Simulation summary

Q: What does r2SCAN+rVV10 give for KY(C2O4)2·4H2O [No. 88]?
A: The hole self-trapping energy is 1.53 eV and the STH level depth is 3.82 eV.

Q: What does r2SCAN give for LiAgGeF6 [No. 163]?
A: The hole self-trapping energy is 1.22 eV and the STH level depth is 2.65 eV.

Q: What does r2SCAN give for ZnAlIO6 [No. 163]?
A: The hole self-trapping energy is 0.71 eV and the STH level depth is 1.89 eV.

Task: estimate the r2SCAN result for Ba2TiGeO6 [No. 225].
Answer: hole self-trapping energy 0.32 eV and STH level depth 1.18 eV

Task: estimate the r2SCAN result for BeGaSiN3 [No. 4] (remark: no self-trapped carrier was found).
Answer: hole self-trapping energy 0.00 eV

Task: estimate the r2SCAN result for LuTa3O9 [No. 26].
Answer: hole self-trapping energy 0.68 eV and STH level depth 1.93 eV

Q: What does r2SCAN+rVV10 give for GaCl3 [P-31m]?
A: The hole self-trapping energy is 0.79 eV, the STH level depth is 2.68 eV and the hole polaron hopping barrier is 0.11 eV.

Q: What does r2SCAN give for CsKIn2F6 [No. 7]?
A: The hole self-trapping energy is 1.66 eV and the STH level depth is 3.28 eV.

Task: estimate the r2SCAN result for Ba6In2O9 [I4/m].
Answer: hole self-trapping energy 0.47 eV and STH level depth 1.13 eV

Task: estimate the r2SCAN result for Mg5ZnN4 [No. 59] (remark: no self-trapped carrier was found).
Answer: hole self-trapping energy 0.00 eV

Task: estimate the r2SCAN+rVV10 result for Rb3Mg3H2Br7 [No. 63].
Answer: hole self-trapping energy 1.29 eV and STH level depth 3.95 eV

Q: What does r2SCAN+rVV10 give for KIn(SH)4 [No. 82]?
A: The hole self-trapping energy is 0.40 eV and the STH level depth is 1.68 eV.

Q: What does r2SCAN+rVV10 give for natroxalate (Na2C2O4)?
A: The hole self-trapping energy is 1.37 eV and the STH level depth is 3.42 eV.

Task: estimate the r2SCAN result for Li2Ba2(O2)3 [P-1].
Answer: hole self-trapping energy 1.37 eV and STH level depth 3.01 eV

Task: estimate the r2SCAN+rVV10 result for K11CuSi12O12N12 [No. 1].
Answer: hole self-trapping energy 1.04 eV and STH level depth 2.17 eV

Q: What does r2SCAN give for Bi8Ge6O23(O2) [No. 1]?
A: The hole self-trapping energy is 1.18 eV and the STH level depth is 2.75 eV.

Q: What does r2SCAN give for Ba2Sr(O2)3 [C2/m]?
A: The hole self-trapping energy is 0.95 eV and the STH level depth is 2.27 eV.

Q: What does r2SCAN give for ErCuO2 [P63/mmc]?
A: The hole self-trapping energy is 0.13 eV and the STH level depth is 0.64 eV.

Task: estimate the r2SCAN result for Si3Te2O12 [No. 148].
Answer: hole self-trapping energy 0.81 eV, STH level depth 2.18 eV and depth of the small hole polaron state localised on oxygen 2.18 eV

Task: estimate the r2SCAN result for BaLa2O4 [No. 1].
Answer: hole self-trapping energy 0.78 eV and STH level depth 1.65 eV

Task: estimate the r2SCAN result for K23In(CN2)12 [No. 8].
Answer: hole self-trapping energy 1.16 eV and STH level depth 2.69 eV

Task: estimate the r2SCAN result for CaAl2ThO6 [No. 31].
Answer: hole self-trapping energy 0.52 eV and STH level depth 1.48 eV

Task: estimate the r2SCAN result for BeAl2Ge2O8 [I41/acd].
Answer: hole self-trapping energy 0.73 eV and STH level depth 2.20 eV

Q: What does r2SCAN give for scheelite-type ZrSiO4?
A: The hole self-trapping energy is 0.44 eV and the STH level depth is 1.46 eV.